{"compound": "InBiO4", "space_group": "P2/c", "system": "Zn substituting for In, 1 in 4", "method": "MS2", "remark": "doubtful: it includes the strain energy of another functional's geometry", "substitution energy [eV]": 3.26}
{"compound": "Co2Ir2Ru", "system": "thin (0001)-oriented layer, ≈10-Å-thick layer, indices in the ordered crystal's lattice basis", "method": "HSE06", "net moment [μB per atom]": 1.32}
{"compound": "Eu3BaH4Cl4", "space_group": "I4mm", "method": "HSE06", "theoretical band gap [eV]": 2.59}
{"compound": "SnZnPdIr", "space_group": "I-4m2", "system": "Zn_Ir^{×} defect, 32-atom cell, chemical potentials of the pure elements", "method": "rev-vdW-DF2", "remark": "doubtful: it includes the strain energy of another functional's geometry", "defect formation energy [eV]": 1.08}
{"compound": "NiCoLa", "space_group": "P-6m2", "system": "N_i^{×} defect, 24-atom cell, chemical potentials of the pure elements", "method": "r2SCAN", "remark": "doubtful", "defect formation energy [eV]": -1.58}
{"compound": "Bi2CoY6", "space_group": "P-62m", "method": "r2SCAN", "energy of formation [eV per atom]": -0.54}
{"compound": "(100) AlGaHf surface", "space_group": "P4/nmm", "system": "7.7 Å thick film", "method": "LDA", "surface energy [J/m²]": 1.90}
{"compound": "AlAg2BaSe4", "space_group": "I222", "method": "PBEsol", "density of states within about 0.4 eV of the Fermi level [states/eV per atom]": 0.306}